{"formula": "Zn_6 supported on Si(100)(2×1)-H, two H per dimer (one on each dimer atom)", "case": "lowest-energy structure lying parallel to the surface", "xc": "r²SCAN+rVV10", "remark": "a lower flat form between the capping groups may have been missed; the flat form isn't level", "shortest Zn-Zn distance within the cluster [Å]": 2.57, "shortest distance to a surface H atom [Å]": 2.13, "net Bader charge on the cluster [e]": 0.23, "net Hirshfeld spin moment on the cluster [μB]": 0.0, "adhesion energy against the free cluster frozen in this shape (positive if bound) [eV]": 1.06}